First-principles data

binding of C₂F₃O₂⁻ to [Hf(OH)₄(H₂O)₂] in water with uptake of one H⁺ to form [Hf(C₂F₃O₂)(OH)₃(H₂O)₂] and H₂O, ligand, in any protonation state: trifluoroacetate
functional: PBE0-D3(BJ)/SMD//B3LYP-D4 with no outer waters and a literature proton hydration energy
remark: not checked against measurements, and ωB97M-V/SMD's mean absolute error on binding constants is 8.1 log units
decadic logarithm of K_eq at 25 °C: 9.0

aqueous ligand substitution [B(OH)₃] + C₂H₂O₄ → [B(C₂O₄)(OH)(H₂O)] + H₂O, ligand, in any protonation state: oxalate
functional: r²SCAN-D4/SMD//B3LYP-D4 with no outer waters
remark: not checked against measurements, and ωB97M-V/SMD's mean absolute error on binding constants is 8.1 log units
decadic logarithm of K_eq at 25 °C: -5.0

aqueous ligand substitution [TaO(OH)₃(H₂O)₂] + C₆H₆O → [Ta(C₆H₅O)(OH)₄(H₂O)] + H₂O, ligand, in any protonation state: phenolate
functional: r²SCAN-D4/SMD//B3LYP-D4 with no outer waters
remark: not checked against measurements, and ωB97M-V/SMD's mean absolute error on binding constants is 8.1 log units
decadic logarithm of K_eq at 25 °C: 2.6

the aqueous equilibrium [SiO2(OH)2]²⁻ + C6H8O7 ⇌ [Si(C6H5O7)(OH)3]²⁻ + H2O, ligand, in any protonation state: citrate
functional: LC-ωPBE-D3(BJ)/SMD//B3LYP-D4 with no outer waters
remark: not checked against measurements, and ωB97M-V/SMD's mean absolute error on binding constants is 8.1 log units
decadic logarithm of K_eq at 25 °C: 29.1